According to HSE06, TaScO4 in Pnc2, No. 30 has a calculated Eg (direct) of 5.27 eV.
At the r2SCAN level, ZrOSe in P4/nmm, No. 129 shows a calculated Eg (direct) of 1.01 eV.
At the HSE06 level, HgCsCl3 in I4/mmm, No. 139 shows a calculated Eg (direct) of 1.43 eV.
According to HSE06, CdCsSb in P63/mmc, No. 194 has a calculated Eg (direct) of 0.66 eV.
At the r2SCAN+rVV10 level, InLi2Br3 in Cmcm, No. 63 shows a calculated Eg (direct) of 0.99 eV.
At the HSE06 level, Ba3Co(CN)3 in P63/m shows a calculated Eg (direct) of 1.75 eV.
According to HSE06, Y2UO6 in P-3m1 has a calculated Eg (direct) of 3.46 eV.
At the HSE06 level, K2AgAuTe2 in P2/m shows a calculated Eg (direct) of 1.46 eV.
According to HSE06, ScCsGeCl6 in F-43m, No. 216 has a calculated Eg (direct) of 4.16 eV.
According to HSE06, WSF4 in I4mm, No. 107 has a calculated Eg (direct) of 4.75 eV.
At the HSE06 level, AgNO3·H2O in C2, No. 5 shows a calculated Eg (direct) of 4.02 eV.
According to HSE06, LaBiS3 in P21/m has a calculated Eg (direct) of 2.26 eV.